DFT results

3C-SiC, Re substituting for Si (ReSi), q = +1, spin state 2S = 2 by r²SCAN => distance from Re to C (the 4 nearest C) 1.99 Å, stretching force constant between Re and C (the 4 nearest C) 14.8 eV/Å²